Calculated properties

| compound | case | theory | remark | result |
|---|---|---|---|---|
| m-ZrO2(-111) hydroxylated with 4.5 bridging OH nm⁻² | acetylacetone (enol) adsorbed, slab cell with a surface area of 1.33 nm² | r²SCAN+rVV10 | not checked against measurements | molecular adsorption energy (negative if bound) -1.27 eV |
| aqueous conversion of [Ni(C7H3NO4)(H2O)3] (octahedral, triplet, ligand bound by 2 carboxyl O and 1 ring N) to [Ni(C7H3NO4)(H2O)4] (octahedral, triplet, ligand bound by 1 carboxyl O and 1 ring N) | balanced by liquid water; ligand, in any protonation state: dipicolinate | ωB97M-V/SMD//B3LYP-D4 with 12 explicit outer waters and a learned potential's vibrations | not checked against measurements; unsure by about 10 kJ/mol | standard Gibbs energy change at 25 °C 7.0 kJ/mol |
| t-phase HfO2 (space group P42/nmc) with 12.5 cation% La and 6.25 cation% W | stress-free, Hf26La4W2O64 SQS supercell, one configuration | r2SCAN | the same calculation in r2SCAN+rVV10 missed its lab check; the tetragonal cell is distorted, and is tetragonal only on average | energy relative to the polar Pca21 phase -19.5 meV per formula unit |
| low-density amorphous InGaZnO4 (5.24 g/cm³) | O atom (bonded to 2 In, 1 Ga and 1 Zn; to 1 In, 1 Ga and 1 Zn without the defect; 2.84 Å from the defect) at interstitial H (charge -1; as H on metal; nearest metals In at 1.7 Å, Ga at 3.1 Å, Ga at 3.5 Å, Zn at 3.7 Å and Ga at 3.7 Å) | LAK on r²SCAN geometries | such values missed their lab check; a learned potential made the glass; usually not the lowest form at this charge | quadrupole coupling C_Q of ¹⁷O -2.68 MHz |